Computed values

Crystal & Symmetry & Functional & Electron mass (along b) [m_e] & Electron mass (at 2° from a) [m_e] & Electron mass (at 2° from the normal to the ab plane) [m_e] \\
\hline
CuMnScSe$_{3}$ & P2$_{1}$/m & r2SCAN meta-GGA & 0.40 & 0.46 & 2.5 \\